Computed values

| formula | symmetry | method | remark | Debye temperature derived from elastic moduli [K] |
|---|---|---|---|---|
| NbMoIr<sub>2</sub>Si<sub>2</sub> | Pmc2<sub>1</sub> | SevenNet-l3i5 (machine-learned potential) | - | 318.5 |
| ordered Hf<sub>0.5</sub>Ti<sub>0.5</sub>N | P-6m2 | DFT-PBE | - | 582.4 |
| VTaC<sub>2</sub> | P4/mmm | DFT-PBE | - | 693.7 |
| ordered Ba<sub>0.5</sub>Sr<sub>0.25</sub>Ca<sub>0.25</sub>TiO<sub>3</sub> | I4/mmm | MACE-MPA-0 (machine-learned potential) | - | 619.8 |
| Ti<sub>3</sub>SnO<sub>8</sub> | C222 | DFT-PBE | - | 482.4 |
| AlIn3Ga2Te4S4 | Pm | PET-OMat-S (machine-learned potential) | - | 126.1 |
| K<sub>2</sub>Bi<sub>3</sub>Pb | R-3m | PET-OMat-S (machine-learned potential) | - | 103.2 |
| ScAlO<sub>3</sub> | R-3 | DFT-PBE | - | 762.2 |
| ordered InAl<sub>0.5</sub>Ga<sub>0.5</sub>O<sub>3</sub> | R3 | MACE-MPA-0 (machine-learned potential) | - | 533.4 |
| Tl<sub>3</sub>AsSeS<sub>2</sub> | Cm | PET-OMat-S (machine-learned potential) | - | 95.31 |
| Au<sub>3</sub>PS<sub>3</sub> | R3c | DFT-PBEsol | - | 120.6 |
| ordered CdTe<sub>0.5</sub>S<sub>0.5</sub> | P-4m2 | DFT-PBE | - | 178.6 |
| In<sub>6</sub>AsP<sub>2</sub>Sb<sub>3</sub> | P31m | DFT-PBE | doubtful: the k-mesh, or the interpolation on it, may be too coarse | 216.7 |
| ordered Sn<sub>0.25</sub>Si<sub>0.25</sub>Ge<sub>0.5</sub>O<sub>2</sub> | P-1 | DFT-PBE | - | 688.2 |
| In<sub>3</sub>P<sub>2</sub>As | Imm2 | RPBE | - | 265.3 |
| ordered GaSb<sub>0.5</sub>P<sub>0.5</sub> | P-4m2 | PET-MAD-S 1.6 (machine-learned potential) | - | 312.9 |